DFT (r2SCAN) gives Al-substituted SiGe (F-43m, Ge-site dopant fraction 6.25%, dopant concentration 1.5×10²¹ cm⁻³) (long-range-ordered alloy, regularly spaced neutral dopants, constrained to the pristine r2SCAN cell, no SO coupling) (remark: not checked against measurements) a distance of E_F below the VB edge of 0.414 eV and a height of the conduction-band minimum (CBM) above the Fermi energy of 1.115 eV.
r2SCAN+rVV10 gives GaF3 adsorbed on hydroxylated α-Al2O3(0001), with 15.3 bridging OH per nm² (coverage 0.73 per nm², intact) a deformation energy of the surface of 0.59 eV, an E(adsorbate in adsorbed geometry) − E(relaxed free adsorbate) of 0.61 eV, an E_int between the deformed adsorbate and surface of -3.89 eV, a change in nonlocal dispersion energy on adsorption of -0.27 eV, a ZPE change on adsorption of 0.04 eV and a highest harmonic wavenumber of the adsorbate of 657 1/cm.
HSE06+rVV10 on r2SCAN+rVV10 geometries gives one Al atom on suspended single-layer h-BN with a 21.8° tilt GB made of 5-7 rings, N-N bonded (adsorbed from above, 96-atom sheet supercell) (remark: the cell has a second, opposite boundary) a highest occupied molecular orbital (HOMO) energy with respect to the vacuum on the atom's side of the sheet of -3.25 eV and a LUMO energy relative to the vacuum level on the atom's side of -1.98 eV.
r2SCAN on r2SCAN+rVV10 geometries predicts that one H2 molecule in borophosphosilicate glass (Si28B6P4O75, B:P:Si = 3:2:14) (at the minimum-energy site of one simulation cell, centre 2.75 Å from the closest atom of the guest-free glass, closest contact H···O = 2.51 Å) (remark: not checked against measurements; the glass is a bond-switching model) has a gas insertion energy E_ins (w.r.t. the free gas, negative for binding) of -0.06 eV.
DFT (PBEsol) predicts that Ga solute at the Σ5(310)[001] STGB in fcc Cu (1 solute atom per 0.81 nm²) (remark: only its sign in r2SCAN was checked against measurements) has a change in Griffith work of interfacial separation per solute atom (Rice-Wang, negative if embrittling), solute kept at the site where cleavage finds it of -0.27 eV.
hybrid DFT (HSE06) predicts that the N–vacancy pair in elemental silicon (charge 0, spin 1/2, about Cs symmetry, nucleus: Si with 4 Si at 2.36 Å, 3.8 Å from the atom with the most spin) (remark: the isotropic part lacks core polarization) has an isotropic ²⁹Si hyperfine parameter A_iso of -26.9 MHz and an anisotropic ²⁹Si hyperfine constant b (A∥ = a + 2b) of -4.71 MHz.
r2SCAN+rVV10 gives polar orthorhombic (Pca2_1) HfO2, Si on 6.25% of cation sites, uncompensated O vacancies on 3.12% of O sites (zero stress, single Hf30Si2O62 SQS, single domain, axis 1 ∥ long axis, axis 3 ∥ P (fluorite reference)) a clamped-ion contribution to the piezoelectric constant e33 of 0.53 C/m², an internal-relaxation part of the piezoelectric stress coefficient e33 of -2.14 C/m² and a frozen-ion elastic constant C33 of 452 GPa.
HSE06-D3(BJ)//r2SCAN+rVV10 gives the reaction O-H* + Ru(chd)(CO)3 → O-Ru(CO)3(chd·H)* (Ru(chd)(CO)3 = tricarbonyl(1,3-cyclohexadiene)ruthenium) on SiOCH, modeled as methylated amorphous SiO2 with 2.8 Si-CH3 and 1.4 OH per nm² (A = 1.45 nm² per cell) (remark: not checked against measurements; one patch of a glass that a learned potential made; the slab may have a lower form) a ΔE_rxn (separated reactants → adsorbed products) of -0.40 eV.
ωB97M-V//ωB97X-D3(BJ) gives the gas-phase dissociation AlMeCl⁺ → AlCl⁺ + CH3 (remark: not checked against measurements) a ΔE of dissociation at 0 K of 3.79 eV.
RPBE on rescaled rev-vdW-DF2 geometries predicts that atomic H on the Pd(100) surface (1.6 H atoms/nm², most stable site) (remark: the same calculation in rev-vdW-DF2 missed its lab check on pure metals) has an adsorption energy of H relative to ½ H2(g) (negative = exothermic) of -0.30 eV.
r2SCAN+rVV10 gives C2H4 adsorbed on the fluorinated m-HfO2(-111) surface with a surface F density of 18.3 nm⁻² (adsorbed without dissociation, 0.76/nm²) (remark: the surface is metastable, as it has a lower form) a deformation energy of the surface of 0.13 eV, an E(adsorbate in adsorbed geometry) − E(relaxed free adsorbate) of 0.01 eV, an E_int between the deformed adsorbate and surface of -0.62 eV, a change in nonlocal dispersion energy on adsorption of -0.24 eV, a ZPE change on adsorption of 0.07 eV and a highest harmonic wavenumber of the adsorbate of 3234 1/cm.
RPBE//rev-vdW-DF2 gives CH2CCHCHCHCHCHCH(a) → CHCHCHCHCHCHCCH(a) + H(a) on the Al-terminated (001) face of θ-CuAl2 (remark: not checked against measurements) a reaction energy with each species adsorbed separately of 0.43 eV.